First-principles data

InAlSn3N4 (P1); r2SCAN+rVV10; formation energy from the elements -0.34 eV atom⁻¹